Nb2Mo2C3 [C2/m]; DFT (r2SCAN); net magnetic moment: 0.00 μB/atom
NbCa2O4 [Pbam]; r²SCAN+rVV10; net magnetic moment: 0.00 μB/atom